Calculated properties

BaSbSi [P6̄m2] was studied in DFT (r2SCAN), where its theoretical band gap equals 0.00 eV.

LaCoNiAs₂ [I4̄m2] (uniaxial strain ∥ [001]: -3%) was studied in optB86b-vdW, where its theoretical band gap equals 0.00 eV.

Within M05-2X, SiGe₃O₈ [C2] is found to have a theoretical band gap of 9.37 eV.

Ca₃SrO₄ [Cmmm] was studied in DFT (r2SCAN), where its theoretical band gap equals 3.95 eV.